Simulation summary

PdRhY$_{2}$ (space group Fm$\bar{3}$m) / LDA / N(E) within ~0.2 eV of E$_{F}$ 0.511 states/eV per atom / mean magnitude of the group velocity on the Fermi surface 6.667 10⁵ m/s
Al$_{6}$Co$_{5}$Ru (space group Cmmm), (010) face, film thickness 12.1 Å / HSE / N(E) within ~0.2 eV of E$_{F}$ 0.256 states/eV per atom
YLaPS (space group R3m), (11$\bar{2}$0) face, film thickness 6.1 Å / r2SCAN+D3(BJ)+SOC / N(E) within ~0.2 eV of E$_{F}$ 0.395 states/eV per atom
Ti5Mn4Cu (space group P4/mmm) / WC (remark: doubtful) / N(E) within ~0.2 eV of E$_{F}$ 0.997 states/eV per atom / spin polarisation of the electronic states near the Fermi level -36.61 % / highest spin moment of any atom 1.369 Bohr magnetons
Ru$_{2}$TiGe, (110) surface slab, ca. 8 Å thick / HSE / N(E) within ~0.2 eV of E$_{F}$ 0.286 states/eV per atom
Ni$_{2}$PtB (space group Cmcm), (010) face, film thickness 8.3 Å / LDA / N(E) within ~0.2 eV of E$_{F}$ 0.694 states/eV per atom
Cu$_{4}$Mg$_{2}$Ca, (100) surface slab, approximately 8 Å thick, indexed in the unit cell of the ordered structure / HSE (remark: doubtful) / N(E) within ~0.2 eV of E$_{F}$ 0.265 states/eV per atom
RhCr$_{8}$ (space group I4/mmm), (101) face, film thickness 10.8 Å / r2SCAN+rVV10 / N(E) within ~0.2 eV of E$_{F}$ 0.980 states/eV per atom
Al$_{2}$CuSe$_{4}$ (space group I$\bar{4}$2m), (101) face, film thickness 19.1 Å / r2SCAN+SOC / N(E) within ~0.2 eV of E$_{F}$ 0.666 states/eV per atom
SnZrS$_{2}$Te$_{2}$ (space group Pm), nanosheet, 2-layer / SOGGA / N(E) within ~0.2 eV of E$_{F}$ 0.257 states/eV per atom
SnNi, (11$\bar{2}$0) surface slab, roughly 14 Å in thickness, outermost Sn sites occupied by Al / HSE (remark: doubtful) / N(E) within ~0.2 eV of E$_{F}$ 0.307 states/eV per atom
ThCr2Si2-type Ru$_{2}$BaAs$_{2}$, (101) face, film thickness 11.8 Å / GGA-PBEsol / N(E) within ~0.2 eV of E$_{F}$ 0.662 states/eV per atom
SnAu$_{2}$Ba$_{2}$ (space group Immm), (100) face, film thickness 7.1 Å / GGA-PBEsol (remark: doubtful) / N(E) within ~0.2 eV of E$_{F}$ 0.561 states/eV per atom
Sn$_{2}$CdTe$_{3}$ (space group I4/mmm), (100) face, film thickness 6.6 Å / r²SCAN / N(E) within ~0.2 eV of E$_{F}$ 0.362 states/eV per atom
SnIn (space group I4$_{1}$/amd) / HSE (remark: doubtful) / N(E) within ~0.2 eV of E$_{F}$ 0.423 states/eV per atom
Zr2MoRh (space group Fm-3m) / r²SCAN / N(E) within ~0.2 eV of E$_{F}$ 0.756 states/eV per atom / mean magnitude of the group velocity on the Fermi surface 4.132 10⁵ m/s
PtIr$_{3}$ (space group R$\bar{3}$m), (11$\bar{2}$0) face, film thickness 5.5 Å / GGA-PBEsol / N(E) within ~0.2 eV of E$_{F}$ 1.661 states/eV per atom
NiRuCaSi$_{2}$ (space group I$\bar{4}$m2), (100) face, film thickness 4.0 Å / HSE (remark: doubtful) / N(E) within ~0.2 eV of E$_{F}$ 0.427 states/eV per atom
Ag$_{2}$CoSc$_{3}$ (space group Cmmm), (010) face, film thickness 13.7 Å / GGA-PBEsol / N(E) within ~0.2 eV of E$_{F}$ 0.805 states/eV per atom
Al$_{2}$Sc (space group P6/mmm), (11$\bar{2}$0) face, film thickness 13.4 Å / mBEEF / N(E) within ~0.2 eV of E$_{F}$ 0.452 states/eV per atom
Ag2Cu2In (space group R-3m), (10-11) surface, 10.0 Å film / r2SCAN+D3(BJ)-ATM / N(E) within ~0.2 eV of E$_{F}$ 0.280 states/eV per atom
InAu$_{3}$, (001) surface slab, roughly 10 Å in thickness, outermost In sites occupied by Al / LDA+SOC (remark: doubtful) / N(E) within ~0.2 eV of E$_{F}$ 0.351 states/eV per atom
Al$_{4}$CuRu, (100) surface slab, roughly 12 Å in thickness, outermost Al sites occupied by Ga / HSE / N(E) within ~0.2 eV of E$_{F}$ 0.323 states/eV per atom
trimanganese silicide (space group Pmmn), (100) face, film thickness 10.2 Å / r²SCAN / N(E) within ~0.2 eV of E$_{F}$ 0.775 states/eV per atom / spin polarisation of the electronic states near the Fermi level -13.67 % / highest spin moment of any atom 3.062 Bohr magnetons
Ag$_{4}$Au$_{5}$Ge (space group P4/mmm) / r2SCAN+rVV10 / N(E) within ~0.2 eV of E$_{F}$ 0.302 states/eV per atom
Sn$_{2}$RhCa, (001) surface slab, roughly 15 Å in thickness, outermost Sn sites occupied by Pb / HSE / N(E) within ~0.2 eV of E$_{F}$ 0.395 states/eV per atom
NiHfSi$_{3}$ (space group Cmmm), (100) face, film thickness 5.8 Å / r²SCAN / N(E) within ~0.2 eV of E$_{F}$ 0.461 states/eV per atom
Ga$_{2}$CoTi (space group Cmcm), (001) face, film thickness 9.2 Å / r²SCAN / N(E) within ~0.2 eV of E$_{F}$ 0.403 states/eV per atom
InCuLu (space group P$\bar{6}$2m), (10$\bar{1}$0) face, film thickness 12.6 Å / GGA-PBEsol (remark: doubtful) / N(E) within ~0.2 eV of E$_{F}$ 0.601 states/eV per atom
NiTa$_{2}$Ge (space group P2$_{1}$/m), (100) face, film thickness 9.6 Å / GGA-PBEsol / N(E) within ~0.2 eV of E$_{F}$ 0.812 states/eV per atom
AgPd$_{2}$Ca$_{3}$ (space group P4/mmm) / GGA-PBEsol / N(E) within ~0.2 eV of E$_{F}$ 0.379 states/eV per atom
RuNbP (space group Pnma), (001) face, film thickness 14.3 Å / r2SCAN+D3(BJ)-ATM / N(E) within ~0.2 eV of E$_{F}$ 0.519 states/eV per atom